Computed values

CaCu (space group Pm-3m, no. 221) by LAK → calculated energy gap 0.00 eV